DFT results

formula	system	theory	minimum Ru-Cu distance [Å]	QTAIM (Bader) atomic charge of the Ru solute [e]	normal expansion relative to the clean grain boundary [Å]
Ru-decorated Σ13 [1̄11](431) symmetrical tilt boundary in fcc copper	on Cu sites, solute coverage 1.02 atoms/nm²	r²SCAN	2.52	-0.13	0.00